DFT results

Ca<sub>2</sub>Ni(010) surface [Pnma], 9.9 Å film by HSE → work function φ 2.94 eV
palladosilicide (Pd<sub>2</sub>Si), Re<sub>Si</sub> (site 2 of 2), 5.56% Re by rev-vdW-DF2 → N(E) within ~0.4 eV of E<sub>F</sub> 0.273 states/eV per atom
InAlPSb [P3m1], Al<sub>i</sub><sup>0</sup>, 36-atom cell, from the pure elements by HSE (remark: doubtful: it includes the strain energy of another functional's geometry) → E<sub>form</sub> 2.08 eV
MnZnF<sub>4</sub> [P2<sub>1</sub>/c] by GGA-PBEsol (remark: not the ground state) → enthalpy of formation -2.28 eV per atom
antifluorite Mg2Ge [Fm-3m], neutral Cu interstitial, 24-atom cell, Ge-rich by LDA (remark: doubtful: it includes the strain energy of another functional's geometry) → E<sub>form</sub> 0.91 eV
TbAl<sub>2</sub> [I4<sub>1</sub>/amd] by GGA-PBEsol → lattice constant a 5.503 Å, length of lattice vector c 7.784 Å, crystallographic density D<sub>x</sub> 5.999 g/cc, nearest-neighbor distance averaged over all atoms 2.910 Å, average distance from Tb to its 16 nearest neighbors 3.262 Å; vs experiment: TbAl2 (Fd-3m): density 5.807 g/cm³ (X-ray density)
V<sub>2</sub>Au [C2/m] by MACE-MPA-0 (machine-learned potential) (remark: without LO-TO splitting) → ω<sub>max</sub>(Γ) 219 1/cm
Ni<sub>2</sub>Sn<sub>3</sub>, slab model of the (0001) surface, about 11 Å thick, with Co for the outermost Ni by GGA-PBEsol → work function φ 4.03 eV
layered LiRhO<sub>2</sub>, Na<sub>Li</sub>, 1 in 13 by mBEEF → computed largest energy gap near the Fermi level 2.126 eV, computed energy gap between occupied and unoccupied states 2.126 eV
VNiGe(100) surface [P2<sub>1</sub>/m], 10.9 Å film by GGA-PBEsol → N(E) within ~0.2 eV of E<sub>F</sub> 0.774 states/eV per atom
Ta<sub>2</sub>NiSi<sub>2</sub> [C2/m] by r²SCAN → lattice constant a 9.484 Å, length of lattice vector b 3.685 Å, length of lattice vector c 9.071 Å, crystallographic density D<sub>x</sub> 11.31 g/cc, nearest-neighbor distance averaged over all atoms 2.375 Å, cell angle beta (conventional cell) 118.0 degrees
Ti<sub>2</sub>Pt<sub>6</sub>Cu<sub>3</sub>Ag [Cm] by GGA-PBEsol → enthalpy of formation -0.52 eV per atom
CoCuSn<sub>4</sub>(11-20) surface [R-3m], 6.6 Å film by r²SCAN+rVV10 → work function φ 4.55 eV
Y<sub>6</sub>Se<sub>2</sub>S<sub>3</sub> [P-1], V<sub>Y</sub><sup>0</sup> (next to 3 S and 3 Se), 33-atom cell, from the pure elements by LDA (remark: doubtful: it includes the strain energy of another functional's geometry) → E<sub>form</sub> 2.15 eV
Ti<sub>2</sub>Cu<sub>3</sub>Al [P6<sub>3</sub>/mmc] by GGA-PBEsol → lowest zone-center optical phonon frequency (negative if imaginary) 100.7 1/cm
Sn<sub>3</sub>Pt<sub>2</sub>S<sub>8</sub>Se<sub>2</sub> [P3m1], As<sub>S</sub> (site 5 of 8), 1 in 24 by r²SCAN (remark: doubtful: it includes the strain energy of another functional's geometry) → substitution energy 0.84 eV